Simulation summary

PtGa (#194)
functional: OFR2
remark: doubtful
mean Fermi velocity: 10.25 10⁵ m/s

L12 Ni₃Ge
functional: DFT-LDA
lowest optical phonon at the zone centre (negative if imaginary): 173.8 cm⁻¹

MnHfF₆ (#225)
functional: HSE06 hybrid DFT
calculated band gap: 5.93 eV

Ni₂Ir (#187)
functional: r2SCAN meta-GGA
remark: doubtful; without LO-TO splitting
highest zone-center phonon frequency: 269 cm⁻¹

Mg2HgZnTe2Se2 (Pmm2)
functional: DFT (PBEsol)
transverse speed of sound in a polycrystal: 1.721 km/s
elastic Debye temperature: 187.6 K

Al₃BN₂P₂ (#115)
functional: DFT (PBEsol)
remark: without LO-TO splitting
highest zone-center phonon frequency: 717 cm⁻¹

NaCaLuH₆ (#174), at 2.5 GPa
functional: Hartree-Fock
remark: without LO-TO splitting
highest zone-center phonon frequency: 1341 cm⁻¹

CrNi₂Ag (#123)
functional: MACE-MPA-0 (machine-learned potential)
elastic constant C44: 78.99 GPa
Poisson's ratio (Hill average): 0.309
longitudinal speed of sound in a polycrystal: 5.058 km/s
transverse speed of sound in a polycrystal: 2.657 km/s
elastic Debye temperature: 376.4 K

CdPb₃S₃Se (#160)
functional: HSE06 hybrid DFT
volume: 33.3 Å³ per atom

K₂ZnZrS₄ (#10)
functional: GW (G0W0 from HSE06)
calculated smallest direct gap: 2.375 eV

V₂WRh (#123)
functional: r2SCAN meta-GGA
density: 11.51 g/cm³
mean distance to the nearest neighbour: 2.620 Å
lattice constant a: 3.041 Å
lattice constant c: 6.061 Å
mean distance from the V site to its 8 nearest neighbours: 2.631 Å

K₂CsSbO₄ (#82)
functional: r2SCAN meta-GGA
density: 3.666 g/cm³
mean distance to the nearest neighbour: 2.238 Å
lattice constant a: 7.073 Å
lattice constant c: 7.187 Å
mean distance from the Cs site to its 4 nearest neighbours: 2.942 Å